According to r2SCANh+SOC, BaCaBeSb₂ (Cmc2₁) (1 GPa) has a calculated energy gap of 0.60 eV.